Simulation summary

The (110) surface plane of PdRu4Si5 [P4/mmm] (6.2 Å film) was studied in PBEsol, where its DOS within ~0.2 eV of E_F equals 0.507 states/eV per atom. Au5Ni3PtSc9 [Cm] (close pair) was studied in r2SCAN+rVV10 (remark: doubtful: the cells may differ in a second way, such as a distortion that only some of them made, so their differences needn't come from the stated change), where its DOS within ~0.4 eV of E_F equals 0.637 states/eV per atom and its defect pairing energy (negative when pairing is favourable) equals 0.051 eV. Substitutional molybdenum on the manganese site (Mo_Mn) in Al6Mn [Cmcm] (1 in 4) was studied in HSE06, where its DOS within ~0.4 eV of E_F equals 0.223 states/eV per atom. The (010) surface plane of CrMnO8Sb2 [Cmmm] (9.9 Å film) was studied in r²SCAN (remark: not the ground state), where its maximum local spin moment equals 3.474 μB. Within SCAN+rVV10, CaCu2O4 [Pmna] (remark: doubtful: it includes the strain energy of another functional's geometry) is found to have a ΔE_f of -1.54 eV/atom. Within r²SCAN, a neutral Zn vacancy (4-fold site) in BaPtZn3 [I4mm] (25-atom cell) is found to have a DOS within ~0.4 eV of E_F of 0.455 states/eV per atom. Within PBEsol, Ge6SSe3Te2 [P1] is found to have a cell parameter a of 4.001 Å, a lattice parameter b of 7.994 Å and a length of lattice vector c of 9.018 Å. Within PBEsol, In substituting for Au in Ba2AuAg3Sn4 [P-4m2] (1 in 4) is found to have an energy of substitution of 0.17 eV. Within SevenNet-0 (machine-learned potential), the neutral aluminum self-interstitial (Al_i) in Al3Ca4Si [Pmm2] (32-atom cell, from the pure elements) is found to have a defect formation energy of 0.20 eV. Within PBEsol, a neutral Zr vacancy (site 2 of 3) in Zr3Ta2Ti3Si8 [Pm] (32-atom cell) is found to have a DOS within ~0.4 eV of E_F of 0.440 states/eV per atom. The (110) surface plane of Cs2Ni3S4 [Fmmm] (5.0 Å film) was studied in r²SCAN (remark: doubtful: the cells may differ in a second way, such as a distortion that only some of them made, so their differences needn't come from the stated change), where its ionization energy equals 2.93 eV. Within r2SCAN+rVV10, the neutral calcium self-interstitial (Ca_i) in Ca5CoO6 [C2/m] (36-atom cell) is found to have a calculated largest energy gap near the Fermi level of 0.910 eV and a calculated electronic gap between occupied and empty levels of 0.516 eV.